Relaxed structures from a DFT study of a Ga vacancy near the interface of HfO2 on GaAs(110)

They can include metastable forms and reference structures, such as a clean host or a free molecule. Learned potentials proposed many of the starting structures, and made any amorphous part.

A periodic cell (As48Ga47H4Hf39O78, charge -1), relaxed in r2SCAN:
216
Lattice="11.3358 0 0 0 12.0234 0 -0.0142 0.5917 27.5038" pbc="T T T"
As 7.094 0.124 0.026
Ga 8.056 2.376 0.052
As 6.701 4.412 0.231
As 1.27 0.1 0.333
Ga 2.939 1.969 0.437
As 1.502 3.988 0.403
Ga 8.426 6.1 0.562
Ga 2.628 10.051 0.613
Ga 8.8 10.448 0.588
As 7.424 8.334 0.69
Ga 2.652 6.092 0.785
As 1.209 8.035 0.766
Ga 5.875 0.147 2.22
As 9.541 2.845 2.208
As 4.342 2.08 2.445
Ga 5.611 4.187 2.449
As 4.322 10.21 2.39
Ga 0.381 3.969 2.479
As 9.733 5.4 2.476
As 4.312 6.227 2.535
Ga 5.735 8.219 2.5
Ga 0.251 11.838 2.494
As 10.121 10.013 2.55
As 7.148 0.141 4.344
As 1.301 8.162 4.265
Ga 8.449 2.219 4.371
Ga 2.853 10.043 4.431
Ga 8.626 10.215 4.44
As 1.533 0.154 4.511
Ga 2.994 2.115 4.487
As 6.964 4.147 4.515
As 1.619 4.151 4.517
Ga 8.469 6.061 4.518
Ga 2.85 6.333 4.535
As 7.188 8.179 4.466
As 9.952 2.168 6.341
Ga 0.042 4.163 6.406
As 9.988 6.184 6.437
Ga 0.149 8.183 6.393
As 4.304 10.164 6.418
Ga 5.741 12.154 6.365
Ga 0.025 0.151 6.464
As 4.311 2.113 6.529
Ga 5.624 4.166 6.532
As 4.293 6.202 6.521
Ga 5.751 8.174 6.464
As 9.991 10.151 6.482
Ga 8.537 2.168 8.357
As 1.489 4.18 8.388
Ga 8.557 6.173 8.436
Ga 2.872 10.182 8.433
As 7.155 12.158 8.37
Ga 2.849 2.138 8.491
As 7.118 4.171 8.469
Ga 2.882 6.207 8.518
As 1.452 8.177 8.491
As 7.143 8.186 8.477
Ga 8.594 10.167 8.489
As 1.428 12.175 8.498
As 10.001 2.193 10.339
Ga 5.701 12.179 10.338
Ga 0.09 4.191 10.368
As 9.959 6.165 10.448
Ga 5.676 8.223 10.448
As 4.264 2.145 10.491
Ga 5.655 4.171 10.451
As 4.284 6.201 10.54
Ga 0.081 8.139 10.519
As 10.018 10.15 10.518
As 4.226 10.206 10.466
Ga 0.044 12.192 10.547
As 7.291 12.183 12.215
Ga 8.518 2.272 12.254
As 1.544 4.167 12.338
As 7.053 4.188 12.445
Ga 8.408 6.211 12.352
As 7.044 8.226 12.457
Ga 8.584 10.121 12.496
Ga 2.763 10.201 12.492
Ga 2.928 2.126 12.584
As 1.471 8.111 12.573
As 1.387 12.224 12.645
Ga 2.99 6.144 12.665
Ga 5.684 12.105 13.939
Ga 0.003 4.501 14.149
As 10.037 2.338 14.208
As 9.682 6.242 14.409
Ga 11.186 8.201 14.417
As 4.17 10.229 14.416
Ga 5.705 4.163 14.519
Ga 5.67 8.251 14.511
As 4.353 2.067 14.572
Ga 11.138 12.224 14.625
As 9.801 10.195 14.681
As 4.323 6.186 14.766
H 8.986 2.391 15.298
O 1.179 5.078 15.416
O 6.5 11.693 15.598
H 6.619 8.488 15.728
O 7.026 4.136 15.951
O 0.398 8.036 16.322
O 0.072 0.721 16.515
Hf 4.361 11.946 16.621
Hf 8.326 5.632 16.729
Hf 1.547 6.274 16.83
O 8.654 7.919 17.203
O 9.069 3.842 17.302
Hf 10.233 9.091 17.331
O 6.521 6.319 17.415
Hf 7.23 11.634 17.39
O 3.068 1.205 17.468
O 5.84 1.212 17.467
O 2.722 10.767 17.474
Hf 10.377 2.343 17.64
Hf 6.912 2.884 17.611
O 3.214 7.51 17.623
O 8.511 1.339 17.67
O 2.869 4.939 17.713
O 5.075 3.8 17.835
O 5.365 10.534 17.779
O 8.981 10.69 17.819
O 0.203 5.544 18.028
Hf 4.623 5.964 17.984
Hf 1.282 12.199 18.062
O 1.064 2.48 18.198
Hf 3.19 3.04 18.379
Hf 3.689 9.313 18.483
O 8.698 5.975 18.734
O 0.069 10.428 18.677
Hf 7.405 7.598 18.91
O 10.789 0.947 19.132
O 10.605 7.954 19.053
O 5.262 7.792 19.209
O 7.24 11.828 19.494
O 7.15 3.242 19.643
Hf 10.529 5.946 19.634
Hf 9.309 11.709 19.627
O 10.405 3.479 19.675
O 2.142 9.082 19.866
O 7.676 9.31 19.852
O 1.912 0.691 19.984
O 4.325 2.163 20.025
O 2.227 3.769 20.044
O 4.911 5.261 19.956
O 4.183 10.398 20.215
Hf 0.704 2.425 20.444
Hf 0.151 9.156 20.378
Hf 6.262 10.501 20.642
O 7.233 6.857 20.81
Hf 8.763 3.415 20.928
Hf 5.511 3.48 20.944
O 8.92 1.272 20.985
O 0.652 6.421 21.018
O 10.124 10.606 21.093
Hf 3.475 0.604 21.236
O 9.385 5.308 21.215
Hf 5.238 6.826 21.243
Hf 2.235 5.191 21.546
O 3.271 7.087 21.451
O 5.408 12.123 21.607
O 10.021 8.055 21.7
Hf 3.107 9.19 21.76
O 5.274 8.855 21.864
O 0.141 1.299 22.093
O 0.867 3.715 22.113
O 7.193 4.365 22.096
O 4.079 4.291 22.205
O 1.121 8.933 22.236
O 7.523 10.873 22.33
O 2.859 1.894 22.561
Hf 8.154 6.299 22.567
O 3.019 11.09 22.555
O 5.911 2.338 22.681
Hf 9.186 9.588 22.768
Hf 9.645 0.922 22.887
O 9.301 3.023 22.857
Hf 0.179 7.279 23.09
O 5.839 6.535 23.157
O 7.716 8.29 23.331
O 1.743 5.905 23.363
Hf 6.239 12.29 23.401
O 9.968 6.063 23.594
Hf 0.93 2.429 23.755
O 10.012 11.167 23.81
Hf 4.193 3.047 23.928
Hf 5.763 8.678 23.915
O 7.882 1.171 24.045
Hf 7.554 3.218 23.982
O 3.521 8.895 23.956
O 10.241 8.612 24.212
O 5.544 10.629 24.317
O 4.558 0.958 24.452
O 7.767 5.358 24.46
O 10.699 1.469 24.625
Hf 3.389 11.361 24.563
O 3.974 5.054 24.701
O 1.715 12.463 24.676
O 2.414 3.22 24.845
O 0.164 4.24 24.905
O 5.879 3.546 24.992
Hf 5.761 5.71 25.173
O 0.871 7.275 25.172
Hf 9.785 5.103 25.348
Hf 2.026 5.274 25.269
O 0.946 9.894 25.299
Hf 11.295 11.673 25.406
O 5.691 7.647 25.558
O 8.756 3.408 25.766
Hf 2.511 8.545 25.754
Hf 10.737 8.591 26.148
O 3.412 10.334 26.328
O 3.149 6.747 26.37
O 9.72 6.766 26.554
O 10.031 10.464 26.614
H 3.957 2.46 26.775
H 6.537 8.857 26.975

A periodic cell (As48Ga47H4Hf39O78, charge -1), relaxed in r2SCAN:
216
Lattice="11.3358 0 0 0 12.0234 0 -0.0142 0.5917 27.5038" pbc="T T T"
As 7.192 0.126 0.035
Ga 8.176 2.367 0.133
As 1.288 0.115 0.262
As 6.898 4.489 0.307
Ga 2.855 2.05 0.43
As 1.37 4.075 0.432
Ga 2.655 10.122 0.566
Ga 8.52 6.297 0.654
As 1.326 8.075 0.732
Ga 2.672 6.081 0.756
As 7.607 8.578 0.843
Ga 9.155 10.718 0.809
Ga 11.006 0.071 2.096
As 9.79 2.287 2.148
Ga 5.92 0.151 2.191
As 4.32 2.073 2.409
Ga -0.001 4.158 2.437
Ga 5.632 4.166 2.417
As 4.308 10.246 2.36
As 4.33 6.229 2.489
Ga 5.734 8.267 2.49
As 9.932 6.25 2.643
As 10.628 8.674 2.932
As 1.203 0.115 4.237
Ga 2.803 2.047 4.348
Ga 8.507 2.05 4.258
Ga 2.749 10.219 4.319
As 7.276 11.937 4.263
As 7.042 4.031 4.418
As 1.437 4.117 4.402
Ga 2.753 6.196 4.397
Ga 8.397 6.052 4.53
As 7.029 8.079 4.55
As 1.252 8.223 4.47
Ga 8.758 9.811 4.454
Ga 5.746 12.068 6.244
As 9.899 2.131 6.313
As 4.232 2.028 6.372
Ga 5.574 4.095 6.383
Ga 11.325 4.132 6.39
As 4.168 6.141 6.438
As 4.172 10.159 6.361
Ga 11.321 12.151 6.397
As 9.898 6.134 6.473
Ga 5.574 8.146 6.482
Ga 11.324 8.152 6.575
As 9.925 10.141 6.573
Ga 8.464 2.141 8.312
As 7.062 12.137 8.332
Ga 2.846 2.085 8.419
As 1.44 4.113 8.366
As 7.011 4.131 8.403
Ga 8.453 6.134 8.447
Ga 2.811 10.176 8.421
Ga 2.831 6.125 8.493
As 1.442 8.129 8.527
As 7.035 8.158 8.463
Ga 8.484 10.148 8.53
As 1.373 12.155 8.45
As 9.927 2.168 10.305
Ga 5.642 12.158 10.324
Ga 0.036 4.15 10.351
Ga 5.605 4.137 10.431
As 9.898 6.131 10.437
As 4.208 2.119 10.463
As 4.237 6.165 10.514
Ga 0.022 8.107 10.53
Ga 5.616 8.198 10.455
As 9.961 10.123 10.521
As 4.171 10.185 10.454
Ga 11.322 12.176 10.513
Ga 8.473 2.25 12.241
As 7.25 12.158 12.193
As 1.488 4.147 12.329
As 7.007 4.168 12.431
Ga 8.367 6.189 12.356
As 7.002 8.206 12.454
Ga 8.549 10.102 12.513
Ga 2.717 10.195 12.489
Ga 2.883 2.109 12.57
Ga 2.943 6.12 12.638
As 1.43 8.097 12.57
As 1.333 12.214 12.622
Ga 5.661 12.093 13.935
As 9.989 2.326 14.197
Ga 11.301 4.487 14.157
As 9.652 6.237 14.408
Ga 11.16 8.191 14.428
As 4.137 10.225 14.411
Ga 5.679 4.156 14.53
Ga 5.621 8.233 14.504
As 4.324 2.056 14.556
Ga 11.108 12.225 14.635
As 4.268 6.173 14.741
As 9.775 10.189 14.693
H 8.929 2.383 15.276
O 1.135 5.049 15.436
O 6.49 11.693 15.595
H 6.576 8.455 15.719
O 7.018 4.141 15.956
O 0.396 8.026 16.32
O 0.084 0.733 16.515
Hf 4.371 11.944 16.623
Hf 8.327 5.64 16.744
Hf 1.572 6.264 16.821
O 8.662 7.921 17.221
O 9.078 3.847 17.3
Hf 10.245 9.091 17.349
O 6.53 6.323 17.434
Hf 7.243 11.639 17.388
O 3.086 1.211 17.474
O 5.858 1.22 17.462
O 2.744 10.772 17.489
Hf 6.928 2.891 17.625
O 3.241 7.511 17.634
O 8.526 1.344 17.678
Hf 10.392 2.351 17.655
O 2.897 4.939 17.708
O 5.383 10.534 17.77
O 8.998 10.698 17.826
O 5.096 3.806 17.858
Hf 4.644 5.969 18.028
O 0.248 5.566 18.058
Hf 1.298 12.205 18.069
O 1.08 2.488 18.206
Hf 3.214 3.042 18.388
Hf 3.72 9.315 18.493
O 0.097 10.43 18.679
O 8.719 5.974 18.75
Hf 7.423 7.6 18.943
O 10.806 0.95 19.137
O 10.619 7.968 19.073
O 5.288 7.793 19.234
O 7.252 11.826 19.492
Hf 9.32 11.718 19.639
O 7.174 3.254 19.661
O 10.421 3.488 19.68
Hf 10.556 5.963 19.652
O 2.176 9.095 19.877
O 7.709 9.317 19.872
O 1.941 0.705 19.987
O 4.358 2.176 20.034
O 4.95 5.27 19.98
O 2.26 3.78 20.051
O 4.229 10.392 20.225
Hf 0.727 2.439 20.445
Hf 0.186 9.168 20.392
Hf 6.297 10.505 20.674
O 7.265 6.864 20.844
O 8.939 1.284 20.993
Hf 8.788 3.434 20.95
Hf 5.543 3.485 20.967
O 0.686 6.439 21.031
O 10.157 10.619 21.1
Hf 3.506 0.622 21.244
O 9.428 5.323 21.244
Hf 5.276 6.816 21.3
O 3.307 7.096 21.455
Hf 2.264 5.205 21.556
O 5.442 12.144 21.617
O 10.065 8.071 21.723
Hf 3.156 9.194 21.766
O 5.324 8.853 21.886
O 0.169 1.315 22.091
O 0.89 3.735 22.11
O 7.23 4.39 22.13
O 4.124 4.328 22.225
O 1.167 8.948 22.248
O 7.568 10.901 22.342
O 2.908 1.92 22.562
Hf 8.202 6.313 22.603
O 3.07 11.095 22.561
O 5.945 2.363 22.707
Hf 9.226 9.608 22.783
Hf 9.675 0.933 22.896
O 9.335 3.033 22.868
Hf 0.222 7.3 23.11
O 5.876 6.554 23.218
O 7.762 8.309 23.347
O 1.786 5.921 23.377
Hf 6.277 12.322 23.413
O 10.011 6.092 23.639
Hf 0.96 2.454 23.75
O 10.04 11.185 23.826
Hf 4.248 3.081 23.956
Hf 7.621 3.244 24.04
Hf 5.814 8.69 23.957
O 3.588 8.873 23.957
O 7.922 1.193 24.067
O 10.29 8.643 24.232
O 5.576 10.653 24.308
O 4.603 0.99 24.48
O 7.82 5.388 24.506
O 10.737 1.49 24.623
Hf 3.434 11.395 24.562
O 1.762 12.498 24.631
O 4.032 5.066 24.746
O 2.444 3.251 24.828
O 0.194 4.267 24.91
O 5.937 3.571 25.035
Hf 5.82 5.74 25.237
O 0.925 7.302 25.188
Hf 2.063 5.284 25.284
O 1.025 9.918 25.288
Hf 9.84 5.151 25.412
Hf 0.033 11.705 25.401
O 5.793 7.685 25.62
Hf 2.582 8.557 25.741
O 8.827 3.439 25.801
Hf 10.8 8.646 26.16
O 3.479 10.357 26.312
O 3.212 6.752 26.372
O 9.772 6.849 26.606
O 10.157 10.516 26.688
H 3.891 2.657 26.772
H 6.861 9.434 27.057

A periodic cell (As48Ga47H4Hf39O78, charge +3), relaxed in HSE06:
216
Lattice="11.3358 0 0 0 12.0234 0 -0.0142 0.5917 27.5038" pbc="T T T"
As 7.032 0.093 0
Ga 8.192 2.255 0.068
As 1.219 0.119 0.289
As 6.88 4.361 0.273
Ga 2.879 2.001 0.428
As 1.308 3.929 0.413
Ga 8.65 10.322 0.417
Ga 2.959 10.532 0.484
As 7.315 8.263 0.605
Ga 8.498 6.121 0.65
Ga 2.907 5.583 0.862
Ga 5.9 0.198 2.214
As 9.797 2.147 2.163
As 0.124 8.158 2.298
Ga 0.031 0.199 2.423
As 4.309 2.093 2.418
Ga 5.689 4.138 2.42
As 4.339 10.231 2.413
Ga 11.331 4.037 2.489
Ga 5.74 8.236 2.469
As 9.982 10.148 2.503
As 4.341 6.216 2.598
As 10 6.165 2.567
As 7.126 0.132 4.335
Ga 8.531 2.139 4.307
As 1.412 0.206 4.435
As 1.455 4.111 4.428
As 7.106 4.145 4.403
As 1.375 8.193 4.433
Ga 2.821 10.235 4.394
Ga 2.928 2.134 4.454
Ga 2.794 6.157 4.521
Ga 8.478 6.176 4.534
As 7.08 8.18 4.492
Ga 8.524 10.156 4.513
As 9.911 2.167 6.341
Ga 5.689 0.141 6.354
Ga 0.012 4.149 6.426
Ga 5.673 4.167 6.433
As 4.219 10.184 6.404
Ga 0.003 0.183 6.477
As 4.286 2.147 6.46
As 4.246 6.179 6.482
As 9.921 6.151 6.477
Ga 5.644 8.193 6.487
Ga 11.285 8.179 6.503
As 9.928 10.196 6.494
Ga 8.481 2.173 8.358
As 1.453 4.171 8.386
As 7.063 4.175 8.441
As 1.433 8.174 8.447
Ga 2.812 10.206 8.445
As 7.09 12.169 8.353
Ga 2.844 2.153 8.473
Ga 2.845 6.179 8.511
Ga 8.479 6.177 8.477
As 7.073 8.194 8.466
Ga 8.515 10.179 8.516
As 1.398 12.2 8.487
As 9.951 2.201 10.322
Ga 5.651 12.182 10.337
Ga 0.043 4.19 10.371
Ga 5.605 4.173 10.444
As 9.918 6.168 10.443
As 4.226 2.148 10.482
As 4.245 6.206 10.518
Ga 0.034 8.14 10.494
Ga 5.624 8.234 10.458
As 4.179 10.213 10.458
As 9.983 10.156 10.497
Ga -0.003 12.21 10.543
Ga 8.468 2.28 12.242
As 7.271 12.179 12.18
As 1.504 4.171 12.328
Ga 8.366 6.218 12.349
As 7.009 4.2 12.434
As 1.439 8.118 12.532
As 7.006 8.23 12.45
Ga 8.554 10.116 12.491
Ga 2.717 10.212 12.49
Ga 2.884 2.134 12.58
Ga 2.945 6.147 12.641
As 1.349 12.234 12.626
Ga 5.664 12.104 13.902
Ga 11.303 4.493 14.147
As 9.992 2.338 14.189
As 9.663 6.253 14.385
Ga 11.172 8.205 14.392
As 4.143 10.242 14.401
As 4.338 2.064 14.545
Ga 5.669 4.171 14.524
Ga 5.625 8.257 14.504
Ga 11.118 12.239 14.609
As 4.266 6.197 14.742
As 9.787 10.203 14.663
H 8.94 2.388 15.277
O 1.107 5.024 15.458
O 6.464 11.707 15.58
H 6.585 8.469 15.724
O 6.996 4.151 15.964
O 0.41 8.029 16.29
O 0.096 0.757 16.497
Hf 4.379 11.977 16.589
Hf 8.321 5.629 16.702
Hf 1.592 6.274 16.783
O 8.668 7.917 17.186
O 9.062 3.84 17.277
Hf 10.245 9.088 17.292
O 6.541 6.329 17.444
Hf 7.237 11.637 17.351
O 3.103 1.235 17.469
O 5.881 1.231 17.45
O 2.739 10.803 17.46
Hf 10.399 2.358 17.592
Hf 6.943 2.896 17.626
O 3.264 7.516 17.63
O 8.56 1.33 17.699
O 2.926 4.938 17.667
O 5.385 10.553 17.766
O 8.975 10.67 17.797
O 5.126 3.823 17.918
Hf 4.648 5.975 18.008
Hf 1.317 12.247 18.04
O 0.317 5.602 18.089
O 1.097 2.511 18.188
Hf 3.232 3.064 18.367
Hf 3.709 9.343 18.432
O 8.746 5.975 18.716
O 0.053 10.475 18.664
Hf 7.464 7.598 18.894
O 10.617 7.987 19.044
O 10.837 0.997 19.113
O 5.304 7.783 19.236
Hf 9.351 11.746 19.543
O 7.279 11.828 19.464
O 10.412 3.513 19.639
Hf 10.563 5.973 19.624
O 7.172 3.257 19.68
O 2.147 9.114 19.842
O 7.679 9.29 19.89
O 1.951 0.729 19.984
O 2.277 3.794 20.038
O 4.837 5.277 20.036
O 4.347 2.193 20.079
O 4.221 10.347 20.18
Hf 0.163 9.206 20.337
Hf 0.721 2.475 20.367
Hf 6.276 10.527 20.583
O 7.272 6.831 20.811
Hf 8.804 3.413 20.918
O 8.952 1.288 20.981
Hf 5.534 3.509 20.971
O 0.694 6.445 21.042
O 10.124 10.649 21.062
O 9.436 5.308 21.239
Hf 5.286 6.896 21.203
Hf 3.474 0.678 21.266
Hf 2.326 5.223 21.517
O 3.307 7.123 21.48
O 5.413 12.126 21.584
O 10.049 8.075 21.674
Hf 3.114 9.214 21.692
O 5.279 8.883 21.913
O 0.85 3.817 22.031
O 0.165 1.379 22.053
O 7.244 4.334 22.12
O 1.138 8.97 22.227
O 4.09 4.263 22.312
O 7.532 10.866 22.309
Hf 8.195 6.272 22.549
O 3.11 11.097 22.523
O 2.802 1.906 22.643
O 5.924 2.33 22.712
Hf 9.194 9.628 22.684
Hf 9.702 0.925 22.847
O 9.364 3.02 22.888
Hf 0.222 7.262 22.995
O 5.89 6.536 23.153
O 1.798 5.913 23.366
O 7.789 8.286 23.373
Hf 6.288 12.283 23.351
Hf 0.867 2.61 23.638
O 9.981 6.148 23.645
O 10.055 11.163 23.774
Hf 5.867 8.659 23.889
O 7.933 1.152 24.01
Hf 4.178 3.02 23.986
Hf 7.57 3.18 23.964
O 3.472 8.982 23.995
O 10.329 8.693 24.151
O 5.636 10.604 24.324
O 4.59 0.93 24.434
O 7.812 5.32 24.454
Hf 3.545 11.258 24.506
O 10.836 1.42 24.619
O 2.358 3.241 24.827
O 1.732 11.941 24.764
O 0.147 4.284 24.858
O 3.948 5.096 24.916
O 5.894 3.573 24.983
Hf 5.803 5.697 25.129
O 0.884 7.278 25.184
Hf 9.747 5.092 25.344
Hf 1.97 5.286 25.277
Hf 11.273 11.64 25.413
O 5.572 7.625 25.528
Hf 2.559 8.55 25.701
O 8.791 3.36 25.777
Hf 10.615 8.519 26.015
O 0.922 9.677 26.055
O 3.474 10.257 26.407
O 9.862 10.368 26.524
O 9.732 6.715 26.601
H 3.88 2.544 26.736
O 2.976 6.886 26.659
H 6.391 8.744 26.922

A periodic cell (As48Ga47H4Hf39O78, charge +2, net moment 1 μB), relaxed in HSE06:
216
Lattice="11.3358 0 0 0 12.0234 0 -0.0142 0.5917 27.5038" pbc="T T T"
Ga 8.18 2.238 0.077
As 1.232 0.173 0.276
As 6.904 4.364 0.271
Ga 2.871 2.095 0.414
As 1.239 3.956 0.422
Ga 8.635 10.35 0.453
Ga 2.952 10.566 0.482
As 7.328 8.255 0.638
Ga 8.522 6.119 0.686
Ga 2.375 5.97 1.061
As 0.465 7.733 2.128
Ga 5.879 0.186 2.193
As 9.763 2.06 2.17
Ga 0.002 0.139 2.4
As 4.302 2.088 2.402
Ga 5.652 4.143 2.381
As 10.035 10.105 2.436
As 4.345 10.2 2.393
Ga 11.295 3.905 2.486
As 4.281 6.167 2.517
Ga 5.701 8.159 2.471
As 10.073 6.04 2.552
As 7.106 0.106 4.32
Ga 8.505 2.11 4.297
As 1.421 0.162 4.403
Ga 2.927 2.098 4.442
As 1.472 4.076 4.407
As 7.113 4.145 4.359
As 1.458 8.077 4.37
Ga 2.821 10.182 4.357
Ga 8.563 10.157 4.409
Ga 2.9 6.091 4.53
Ga 8.511 6.17 4.506
As 7.109 8.173 4.46
As 9.919 2.133 6.32
Ga 5.687 12.12 6.336
Ga 0.017 0.144 6.44
As 4.307 2.118 6.442
Ga 0.035 4.108 6.397
Ga 5.722 4.126 6.417
Ga 11.302 8.141 6.418
As 4.225 10.135 6.379
As 9.938 10.161 6.433
As 4.306 6.128 6.504
As 9.941 6.114 6.46
Ga 5.681 8.159 6.459
Ga 8.509 2.135 8.344
As 7.108 12.133 8.332
As 1.466 4.145 8.372
As 7.096 4.137 8.436
As 1.442 8.144 8.398
Ga 2.825 10.174 8.419
Ga 2.863 2.128 8.45
Ga 8.502 6.149 8.459
Ga 2.864 6.154 8.495
As 7.096 8.168 8.451
Ga 8.546 10.148 8.473
As 1.413 12.174 8.463
As 9.972 2.174 10.318
Ga 5.671 12.156 10.317
Ga 0.062 4.168 10.36
Ga 5.624 4.152 10.429
As 9.936 6.146 10.433
Ga 5.644 8.213 10.438
As 4.191 10.189 10.441
As 4.243 2.125 10.467
As 4.259 6.186 10.51
Ga 0.055 8.119 10.461
As 10.002 10.135 10.473
Ga 0.024 12.185 10.525
Ga 8.485 2.263 12.235
As 7.284 12.162 12.173
As 1.519 4.158 12.327
Ga 8.384 6.203 12.341
As 7.023 4.184 12.429
As 7.022 8.217 12.438
As 1.45 8.104 12.519
Ga 8.575 10.101 12.472
Ga 2.74 10.194 12.482
Ga 2.901 2.117 12.566
Ga 2.963 6.137 12.633
As 1.366 12.217 12.62
Ga 5.682 12.09 13.902
Ga 11.321 4.489 14.149
As 10.008 2.332 14.187
As 9.673 6.245 14.386
Ga 11.183 8.199 14.391
As 4.157 10.232 14.403
As 4.353 2.052 14.536
Ga 5.682 4.165 14.523
Ga 5.642 8.245 14.495
Ga 11.135 12.234 14.61
As 4.277 6.188 14.741
As 9.8 10.197 14.658
H 8.961 2.377 15.281
O 1.113 5.027 15.469
O 6.478 11.713 15.585
H 6.61 8.452 15.709
O 7.002 4.152 15.972
O 0.411 8.033 16.297
O 0.102 0.761 16.506
Hf 4.379 11.987 16.591
Hf 8.325 5.637 16.711
Hf 1.593 6.278 16.797
O 8.67 7.922 17.194
O 9.07 3.849 17.28
Hf 10.246 9.095 17.302
Hf 7.236 11.642 17.361
O 3.105 1.246 17.477
O 5.88 1.238 17.454
O 6.543 6.332 17.45
O 2.74 10.813 17.468
Hf 10.401 2.365 17.601
Hf 6.942 2.903 17.639
O 3.265 7.521 17.634
O 8.559 1.341 17.709
O 2.926 4.947 17.684
O 5.383 10.56 17.76
O 8.98 10.684 17.8
O 5.124 3.829 17.92
Hf 4.652 5.981 18.023
O 0.317 5.616 18.103
Hf 1.318 12.254 18.055
O 1.097 2.524 18.196
Hf 3.233 3.072 18.387
Hf 3.709 9.349 18.44
O 8.745 5.98 18.726
O 0.055 10.482 18.674
Hf 7.46 7.602 18.907
O 10.838 1.006 19.122
O 10.608 7.997 19.057
O 5.305 7.781 19.241
O 7.278 11.837 19.472
O 10.405 3.526 19.643
Hf 10.562 5.985 19.642
Hf 9.349 11.757 19.556
O 7.17 3.271 19.692
O 2.146 9.126 19.849
O 7.672 9.302 19.881
O 1.956 0.749 19.995
O 4.851 5.286 20.046
O 4.349 2.212 20.09
O 2.28 3.809 20.056
O 4.236 10.332 20.182
Hf 0.718 2.496 20.377
Hf 0.16 9.21 20.356
Hf 6.277 10.537 20.601
O 7.273 6.85 20.827
Hf 8.803 3.432 20.933
O 8.951 1.303 20.989
Hf 5.533 3.524 20.996
O 0.692 6.476 21.049
O 10.122 10.658 21.07
Hf 5.287 6.9 21.228
Hf 3.464 0.714 21.296
O 9.433 5.326 21.255
Hf 2.315 5.248 21.541
O 3.308 7.134 21.484
O 5.405 12.142 21.587
O 10.042 8.094 21.694
Hf 3.115 9.225 21.703
O 5.281 8.889 21.926
O 0.815 3.857 22.017
O 0.159 1.415 22.061
O 7.243 4.349 22.133
O 1.139 8.982 22.236
O 4.088 4.291 22.331
O 7.527 10.885 22.313
O 3.115 11.112 22.514
Hf 8.19 6.294 22.577
O 2.78 1.948 22.653
O 5.91 2.346 22.722
Hf 9.189 9.646 22.706
Hf 9.702 0.945 22.859
O 9.365 3.04 22.901
Hf 0.215 7.28 23.027
O 5.889 6.548 23.174
O 1.792 5.918 23.387
O 7.779 8.307 23.395
Hf 6.278 12.303 23.358
Hf 0.827 2.683 23.648
O 9.965 6.174 23.67
O 10.039 11.192 23.781
Hf 5.845 8.666 23.913
O 7.925 1.171 24.01
Hf 4.154 3.043 24.011
Hf 7.565 3.2 23.983
O 3.473 8.996 24.005
O 10.335 8.73 24.166
O 5.638 10.619 24.325
O 4.565 0.945 24.427
O 7.803 5.337 24.474
Hf 3.545 11.251 24.512
O 10.847 1.439 24.628
O 1.701 11.839 24.745
O 2.331 3.278 24.832
O 0.128 4.324 24.857
O 5.879 3.591 24.987
O 3.932 5.131 24.965
Hf 5.793 5.707 25.178
O 0.865 7.312 25.16
Hf 1.96 5.333 25.338
Hf 9.733 5.11 25.377
Hf 11.254 11.659 25.442
O 5.539 7.636 25.549
Hf 2.528 8.573 25.73
O 8.785 3.362 25.775
Hf 10.581 8.556 26.045
O 0.897 9.674 26.167
O 3.474 10.281 26.408
O 9.814 10.4 26.495
O 9.726 6.744 26.611
H 3.878 2.616 26.723
O 2.861 6.937 26.732
H 6.432 8.69 26.938
As 6.98 0.683 27.477
